A PKA on the P sublattice of GaP [F-43m] (individual trajectory, 144-atom cell, T = 0 K, struck atom bound to 4 Ga atoms and given 14.3 eV of kinetic energy, directed about 3° from [-1-1-1] and 3° from the direction of a bonding partner, Ga atom 2.4 Å forward along the recoil axis at a lateral offset of 0.1 Å) was studied in r2SCAN molecular dynamics (remark: the pseudopotentials are a few % off in the closest collision), where its PKA displacement at t = 39.36 fs equals 0.32 Å, its PKA displacement at t = 59.81 fs equals 1.12 Å, its PKA displacement at t = 89.65 fs equals 1.91 Å, its PKA displacement at t = 131.03 fs equals 1.01 Å, its PKA displacement at t = 193.48 fs equals 1.09 Å and its PKA displacement at t = 293.54 fs equals 0.82 Å.
A PKA on the Se sublattice of WSe₂ (2H polytype, coordination 3 to W, 168-atom box at 0 K, r2SCAN+rVV10-relaxed lattice, recoil direction about 3° from [11-20], 47° away from a neighbour bond, impact parameter 0.2 Å relative to the Se atom 3.3 Å ahead, single 29.7 eV recoil trajectory) was studied in r2SCAN molecular dynamics, where its PKA displacement at t = 6.63 fs equals 0.56 Å, its PKA displacement at t = 8 fs equals 0.67 Å, its PKA displacement at t = 12.24 fs equals 1.00 Å, its PKA displacement at t = 18.44 fs equals 1.44 Å, its PKA displacement at t = 28.74 fs equals 1.93 Å and its PKA displacement at t = 41.1 fs equals 2.15 Å.